With a symmetry test for polarity (on r2SCAN+U's structure), we obtain for calcium manganite in #62 an intrinsic coercive electric field E_c of 0 MV/cm. Calculations on garnet-type Li₃La₃Te₂O₁₂ with HSE06 yield a theoretical energy gap of 5.1 eV. Calculations on HfV₃O₈ in #7 (temperature: 300) with r2SCAN+U (remark: without scattering by spins) yield a r2SCAN+U Boltzmann-transport lattice thermal conductivity κ_l along the highest-κ direction at 300 K of 4.33 W m-1 K-1, a κ_l,avg (300 K, isotopically pure, BTE, r²SCAN+U) of 3.50 W m-1 K-1, a κ_ph,a (300 K, r2SCAN+U BTE) of 2.86 W m-1 K-1, a lattice thermal conductivity along the b axis at 300 K (BTE, r2SCAN+U) of 3.33 W m-1 K-1 and a r²SCAN+U Boltzmann transport lattice thermal conductivity κ_lat along [001] at 300 K of 4.33 W m-1 K-1. With r2SCAN with the coupling to phonons, we obtain for Tc4C in R-3m (spin-orbit: if heavy) a Sommerfeld constant from r2SCAN with any spin-orbit coupling correction included of 12.25 mJ/(mol K²). Calculations on Sr₄Ag₂HgCd₃V₆O₂₄ in #15 with r²SCAN yield a bulk modulus B_0 of 94 GPa. Calculations on Mn4GeSi3 in P21 with r²SCAN yield an enthalpy of formation of -0.2 eV per atom. With r2SCAN, from the optical spectrum, we obtain for NaCu₃S₈ in #148 a conduction-electron plasma energy of 3.07 eV. Calculations on the (10-1) surface of Cs4Cd2GeSiTe8 in Cc with r2SCAN+rVV10 yield a specific surface energy of 0.2 J/m². With r2SCAN+U, we obtain for Li₃UF₆ in #63 (remark: the magnetic order is undecided) a magnetization M of 0.3 Bohr magnetons per atom. Calculations on TlIn₂P₃S₁₂ in #5 with r2SCAN+rVV10 yield a V/N of 24 A^3/atom. With HSE06, we obtain for Hf3(BO3)4 in I-43d a theoretical direct gap E_g^dir of 6.76 eV. With r²SCAN, we obtain for tricopper silicide in #59 a V/N of 12 A^3/atom.